First-principles data

| compound | symmetry | system | method | remark | result |
|---|---|---|---|---|---|
| Al(CH3)2* + RhF6* -> Al(CH3)2F* + RhF5* on Al/Rh-terminated RhAl (110) | - | - | optB88-vdW//rev-vdW-DF2 | this method puts whole depositions too far uphill | reaction energy relative to isolated adsorbed species, without coadsorbate interactions -4.32 eV |
| C2H6 adsorbed on the Mo (110) facet | - | - | detailed balance with unit sticking on optB88-vdW//rev-vdW-DF2 | the same calculation in rev-vdW-DF2 missed its lab check on binding energies | log10(kd/s⁻¹) for desorption at 200 °C 11.2; log10(kd/s⁻¹) for desorption at 300 °C 11.6; log10(kd/s⁻¹) for desorption at 400 °C 11.8 |
| cubic diamond (C) | - | Li_i defect, charge +1, no free-carrier scattering, 1e20 defects/cm³ | PBEsol (partly with r2SCAN force constants) + T-matrix and Boltzmann transport | the same calculation in r2SCAN missed its lab check on dopants that give free carriers; from a small supercell, whose images affect the defect strongly | kL (T = 200 K) 3030 W/m·K; kL (T = 400 K) 904 W/m·K; kL (T = 600 K) 619 W/m·K |
| activated complex through which CrO2Cl2 and BH3 exchange ligands in the gas phase to form CrH(O)2Cl and BH2Cl | - | singlet path, step 1 of 2 | ωB97X-D3(BJ) | - | magnitude of ν_imag 85 cm^-1; net Hirshfeld charge on the first reactant moiety 0.22 e |
| β-Si3N4(0001) slab terminated by 6.0 NH2 and 6.0 NH per square nanometer of surface | - | C atom (in C3H9Si; bonded to 3 H and Si; one of 3 alike) of the adsorbed product of the step N-H* + SiMe3Cl → N-SiMe3* + HCl, coverage 0.67 per nm² | PBEsol ΔSCF on r2SCAN+rVV10 geometries | not checked against measurements; the product may have lower forms | C 1s photoelectron line shift in binding energy, with C coordinated to 3 H and one Si in TMCS vapor set to zero -1.73 eV |
| reaction Ti(N(CH3)2)3(Cp)* + H* → Ti(N(CH3)2)2(Cp)* + HN(CH3)2* on Si-terminated C49-TiSi2(021) (axes a < c < b) | - | - | rev-vdW-DF2 | this method puts whole depositions too far uphill | reaction energy relative to isolated adsorbed species, without coadsorbate interactions -1.05 eV |
| zincblende GaP | - | V_Ga defect, charge -1, spin 1, about C3v symmetry | r2SCAN on HSE06 geometries | - | total spin population on the Ga atoms 0.16 electrons; total spin population on the P atoms 1.84 electrons |
| monoclinic (P21/c) HfO2 where Ta occupies 3.12% of the cation sites and N occupies 1.56% of the anion sites | - | stress-free, one quasi-random Hf31TaO63N cell | r2SCAN+rVV10 | - | effective coordination number of Ta 6.5; mean bond length at Ta sites 2.058 angstrom; effective coordination number of Hf 6.7; mean bond length at Hf sites 2.126 angstrom; effective coordination number of O 3.4; mean bond length at O sites 2.125 angstrom |
| otherwise passivated Si(110):H surface | - | reaction CH3* + H* → CH4(g) (recombinative desorption) at two top atoms that surface each other across a trough (Si-CH3 and Ge-H), 1.25 nm² cell | HSE06-D3(BJ)//r2SCAN+rVV10 | its k-points omit Γ, so the gap may be too wide | vacuum-referenced LUMO level of the slab after the step and desorption of any gaseous product -3.82 eV |
| CuAl2 | I4/mcm | Co on Cu's site, rich limits set by the pure elements or spontaneous vacancies, ignoring other compounds | optB86b-vdW on r2SCAN geometries | not checked against measurements | dissolution energy of Co from bulk Co (Cu-rich) -0.73 eV; dissolution energy of Co from bulk Co (Al-rich) -1.21 eV |
| O vacancy near the interface of Al2O3 on cation-terminated In0.5Ga0.5As(001) | - | 3.3 Å into the amorphous Al2O3 from interface 2, the lower cation-terminated (001) face of In0.5Ga0.5As against Al2O3, at a site bonded to 3 Al | DFT-HSE06 | one site in one model; this method missed its lab check | one third of the trace of the 27Al hyperfine tensor A, atom with the most spin, charge state +1 329.4 MHz |
| amorphous In-Ga-Zn oxide (In:Ga:Zn = 1:1:2) | - | Zn atom (bonded to 3 O; to 4 O without the defect; 1.60 Å from the defect) at an O vacancy holding one H (charge -1; as H on metal; the missing O was bonded to 2 In and 2 Zn; nearest metals Zn at 1.6 Å, In at 1.9 Å, Zn at 2.3 Å, In at 2.8 Å and Zn at 3.5 Å) | DFT-r2SCAN | not checked against measurements; a learned potential made the glass; metals trap two of the electrons, and in HSE06 such forms are almost never as stable as charge +1; without the cell's charged background, about 0.2 eV higher per unit of positive charge; with the core hole its sign may differ | initial-state Zn 1s core-level shift (CLS) from the mean Zn binding energy in the defect-free film 0.56 eV; defect-induced initial-state shift in the Zn 1s binding energy of the same atom 0.31 eV |
| isolated system of one neutral vanadium atom and one neutral zinc atom | - | lowest electronic state found, relative to the separate atoms | scalar-relativistic r2SCAN | not checked against measurements; r2SCAN's free V atom has a configuration that isn't the lowest in CCSD(T) | potential energy of interaction with the atoms 1.5 Å apart 10.36 eV; potential energy of interaction with the atoms 1.6 Å apart 6.916 eV; potential energy of interaction with the atoms 1.8 Å apart 2.970 eV; potential energy of interaction with the atoms 2 Å apart 0.940 eV; potential energy of interaction with the atoms 2.2 Å apart -0.035 eV; potential energy of interaction with the atoms 2.4 Å apart -0.430 eV |
| Y2C3 | I-43d | r2SCAN structure | r2SCAN with spin–orbit coupling | - | average Fermi velocity 2.08 ×10⁵ m/s |
| adsorbed Ti(CH3CH(CH2)CH3)(CH3)Cl2 on the aluminum-terminated (110) surface of Al3Ti | - | - | optB88-vdW//rev-vdW-DF2 | the same calculation in rev-vdW-DF2 missed its lab check | formation energy ΔEf with respect to solid titanium and gaseous CH4, HCl and H2 -1.56 eV |
| reaction Rh(cyclo[CCH2CH2CHCHCH2CH2CH])(EtCp)* → Rh(EtCp)* + cyclo[CCH2CH2CHCHCH2CH2CH]* on Rh(211) | - | - | harmonic transition-state theory on RPBE//rev-vdW-DF2 | the saddle is mainly another motion than the bond's breaking | log10(k1/s⁻¹), forward step, T = 200 °C 3.0; log10(k1/s⁻¹), forward step, T = 300 °C 4.7; log10(k1/s⁻¹), forward step, T = 400 °C 5.9; lg(k_rev/s⁻¹) at 300 °C, site-normalised, unit coverages -4.3 |
| a-SiO2 slab with 4.1 surface OH per nm² | - | methoxo(methyl)bis(methylcyclopentadienyl)hafnium adsorbed on a full inhibitor layer of trimethoxy(propyl)silane (bound by Si(nPr)(OMe)3 + H* → SiC5H13O2* + CH4O; 2.8 per nm²), less one molecule per cell,, 1.45 nm² cell | rev-vdW-DF2//r2SCAN+rVV10 | not checked against measurements; one patch of a glass that a learned potential made; the slab has a lower form | adsorption energy for molecular (undissociated) adsorption, negative if favourable -0.77 eV |
| reaction Ru(cymene)(chd)(g) → Ru(s) + 21/2 C(s) + 11/2 CH4(g) | - | chd: 1,3-cyclohexadiene, cymene: p-cymene | RPBE//rev-vdW-DF2 | this method missed its lab check, putting depositions too far uphill | ZPE-uncorrected reaction energy (electronic energies only) -4.89 eV; reaction free energy at 200 °C with each gas at 1 bar -7.99 eV; reaction free energy at 300 °C with each gas at 1 bar -8.55 eV; reaction free energy at 400 °C with each gas at 1 bar -9.10 eV |
| 4H-SiC | - | Ta_Si defect, 4H polytype, quasi-cubic (k) Si site, charge +1 | DFT-PBEsol | from a small supercell, whose images affect the defect strongly | on-site spring constant k_min of tantalum in the most compliant direction 28.6 eV/Å²; on-site force constant of Ta along the intermediate principal axis 34.2 eV/Å²; maximum principal value of the onsite force-constant tensor Φii of the tantalum atom 34.2 eV/Å² |
| CH2CHI adsorbed on Cu(111) | - | - | detailed balance with unit sticking on rev-vdW-DF2 | this method missed its lab check on binding energies | log10(kd/s⁻¹) for desorption at 200 °C 10.5; log10(kd/s⁻¹) for desorption at 300 °C 11.4; log10(kd/s⁻¹) for desorption at 400 °C 12.0 |
| substitution step from [Sn(OH)4(H2O)2] + H4SiO4 to [Sn(H3SiO4)(OH)3(H2O)2] + H2O in water | - | ligand, in any protonation state: silicate | PBE0-D3(BJ)/SMD//B3LYP-D4 with no outer waters | not checked against measurements, and ωB97M-V/SMD's mean absolute error on binding constants is 8.1 log units | decimal logarithm of the equilibrium constant K at 25 °C 2.1 |
| an isolated pair of neutral Li and Cl atoms | - | lowest electronic state found, relative to the separate atoms | scalar-relativistic MP2 | not checked against measurements | potential energy of interaction with the atoms 1.5 Å apart -2.206 eV |
| GaMe3 adsorbed on a free monolayer of MoS2 | - | coverage 0.72 per nm², intact | r2SCAN+rVV10 | not checked against measurements | adsorption energy, negative when adsorption is favourable -0.49 eV |
| gas-phase reaction cyclo[CH(CH3)CH2CH2CH2CH2] → cyclo[C(CH3)CH2CH2CH2CH] + H2 | - | - | ωB97M(2)//PBE0-D3(BJ) | not checked against measurements | ΔH_rxn at 298 K 108.5 kJ mol⁻¹ |
| gas-phase reaction TiH(NMe2)3 → Ti(NMe2)3 + H | - | - | a collision-limit estimate on ωB97M(2)//PBE0-D3(BJ) | not checked against measurements | upper bound on log10(k∞/s⁻¹) at 200 °C -15.6; upper bound on log10(k∞/s⁻¹) at 300 °C -9.9; upper bound on log10(k∞/s⁻¹) at 400 °C -6.0 |
| gas-phase dissociative ionization e⁻ + GaMe(OiPr) → Ga(OiPr)⁺ + CH3 + 2 e⁻ | - | - | r2SCAN-D4//ωB97X-D3(BJ) | not checked against measurements | thermodynamic threshold (T = 0 K) 9.52 eV |
| reaction Ni(tmeda)Cl2(g) + 11/3 AlH3(N(CH3)3)(g) → NiAl3(s) + 2/3 AlCl3(g) + tmeda(g) + 11/3 N(CH3)3(g) + 11/2 H2(g) | - | tmeda: tetramethylethylenediamine | RPBE//rev-vdW-DF2 | this method missed its lab check, putting depositions too far uphill | ZPE-uncorrected reaction energy (electronic energies only) -3.95 eV; reaction free energy at 200 °C with each gas at 1 bar -7.99 eV; reaction free energy at 300 °C with each gas at 1 bar -8.77 eV; reaction free energy at 400 °C with each gas at 1 bar -9.54 eV |
| surface decomposition of SiClI2* to SiI2* + Cl* on the Si termination of NbSi2(10-12) | - | - | harmonic transition-state theory on r2SCAN+rVV10//rev-vdW-DF2 | the same calculation in rev-vdW-DF2 missed its lab check on barriers; the surface itself rearranges | lg(k_rev/s⁻¹) at 300 °C, site-normalised, unit coverages 3.5 |
| Si-I | - | Sc_i defect, charge 0, spin 3/2, about Td symmetry, nucleus: Sc with 10 Si at 2.50 to 2.79 Å, part of the defect and with the most spin | DFT-HSE06 | transition-metal guests' couplings missed their lab check; the ground state is unsure; sensitive to the k-mesh; the orbital term is left out, and may be large | a_iso(⁴⁵Sc) -13.0 MHz; anisotropic hyperfine constant b of ⁴⁵Sc (A∥ = a + 2b) 0.00 MHz |
| fluorinated (-111)-oriented slab of monoclinic ZrO2 with 18.0 × 10¹⁴ fluorine atoms per cm² | - | reaction Zr(OCH3)2* + F* + Si(CH3)3(OCH3)(g) → Zr(OCH3)3* + SiF(CH3)3(g) at a top Zr atom (originally bonded to already come out onto the surface, 6.4 Å from its site, and has 6 F), in a rebuilt form of the surface, 1.33 nm² cell | RPBE//r2SCAN+rVV10 | not checked against measurements; includes a rearrangement of the surface; the surface has many rebuilt forms, and lower ones may exist; the surface is metastable, as it has a lower form | reaction energy ΔE for taking up the ligand -0.11 eV |
| dissociation of adsorbed CH3CH(CH3)CH3 into adsorbed CH3C(CH3)CH3 and H on Ru(0001) | - | - | RPBE//rev-vdW-DF2 | - | apparent activation energy relative to the gas-phase reactant 1.52 eV |
| Al(N(CH3)2)2(acac)* → Al(N(CH3)2)(acac)* + N(CH3)2* on the Al/Ni-terminated NiAl(110) surface | - | acac: acetylacetonate | harmonic transition-state theory on rev-vdW-DF2 | this method missed its lab check on barriers | log10(k1/s⁻¹), forward step, T = 200 °C 10.1; log10(k1/s⁻¹), forward step, T = 300 °C 10.6; log10(k1/s⁻¹), forward step, T = 400 °C 11.0; lg(k_rev/s⁻¹) at 300 °C, site-normalised, unit coverages 8.9; base-10 logarithm of the reactive sticking coefficient at 300 °C 0.0 |